formula; space group; case; functional; ³⁵Cl nuclear quadrupole coupling constant e²qQ/h [MHz]; local spin population from Voronoi analysis [electrons]
monoclinic ZrO2; No. 14; substitutional Al on the Zr site paired with substitutional Cl on the O site, charge -1, spin 1/2, on the O site with 3 Zr at a mean 2.09 Å, about C1 symmetry, nucleus: Cl with 1 Al at 2.33 Å and 2 Zr at 2.52 to 2.53 Å, part of the defect, 2.52 Å from the atom with the most spin; DD-PBE0 on HSE06 geometries; -15.4; 0.010